* a-InGaZnO (In:Ga:Zn = 2:3:1), Ga atom (bonded to 5 O at 1.85 to 2.14 Å), undefected host, quenched structure no. 3: HSE06 on r2SCAN geometries (remark: such values missed their lab check; a learned potential made the glass) nuclear quadrupole coupling constant C_Q of ⁷¹Ga -15.0 MHz
* a-InGaZnO (In:Ga:Zn = 1:1:4), Ga atom (bonded to 4 O; 3.70 Å from the defect) at an O vacancy (charge 0; the missing O was bonded to 3 Zn; nearest metals Zn at 1.6 Å, Zn at 1.7 Å, Zn at 2.1 Å, Zn at 3.0 Å and Zn at 3.0 Å): r2SCAN (remark: such values missed their lab check; a learned potential made the glass) nuclear quadrupole coupling constant C_Q of ⁷¹Ga -14.3 MHz, asymmetry parameter η of the electric field gradient tensor 0.26
* Ga$_2$O$_3$ with an amorphous structure, Ga atom (bonded to 5 O; to 4 O without the defect; 2.85 Å from the defect) at interstitial H (charge -1; as a hydroxyl; nearest metals Ga at 2.4 Å, Ga at 2.5 Å, Ga at 2.6 Å, Ga at 2.6 Å and Ga at 2.9 Å): r2SCAN (remark: such values missed their lab check; a learned potential made the glass; metals trap two of the electrons; includes a lasting rearrangement of the glass; the sign means little, as η is near 1) nuclear quadrupole coupling constant C_Q of ⁷¹Ga 7.9 MHz, asymmetry parameter η of the electric field gradient tensor 0.94
* a-InGaZnO (In:Ga:Zn = 1:4:1), Ga atom (bonded to 5 O; to 4 O without the defect; 2.84 Å from the defect) at an O vacancy (charge +2; the missing O was bonded to 3 Ga; nearest metals Ga at 2.4 Å, Ga at 2.8 Å, Ga at 2.9 Å, Ga at 3.2 Å and Ga at 3.3 Å): HSE06 on r2SCAN geometries (remark: such values missed their lab check; a learned potential made the glass; includes a lasting rearrangement of the glass) nuclear quadrupole coupling constant C_Q of ⁷¹Ga -15.8 MHz